- amorphous Ga2O3, O vacancy with one H 3.0 Å away (charge 0; as H on metal; the missing O was bonded to 3 Ga; the metals nearest to the vacant site are Ga at 1.2 Å, Ga at 1.8 Å, Ga at 2.5 Å, Ga at 3.1 Å and Ga at 3.2 Å): HSE06 on r²SCAN geometries (remark: not checked against measurements; a learned potential made the glass; this form is never the stable one in HSE06) standard deviation σ of the entire In, Ga and H hyperfine pattern in ESR 94.7 mT, overall ESR hyperfine broadening from In, Ga and H nuclei (standard deviation σ, single dominant nucleus excluded) 16.8 mT, fractional spin participation ratio in a supercell of approximately 180 atoms 0.032